Computed values

AlFeW₉ (P4/nmm) by r²SCAN → largest atomic magnetic moment 2.12 Bohr magnetons, magnetisation μ0M 0.00 T, absolute value of the spin polarization at EF 0.00 %, energy change from FM to the most stable non-FM ordering -80 meV per magnetic atom
La3GeC (Pnma), (210) surface by r²SCAN → surface formation energy 0.8 J m-2